First-principles data

GGA-PBEsol predicts that HfNbTi₂O₈ in Cm (-0.8% isotropic strain within the (100) plane) has a largest Hf–ligand distance in the first coordination shell of 2.239 angstrom and a strain along the (100) plane normal of 0.989 %. GGA-PBE predicts that Hf2TiRuN4 in Pmmm (at 6 GPa) has a largest Hf–ligand distance in the first coordination shell of 2.216 angstrom and a volumetric strain of -2.096 %.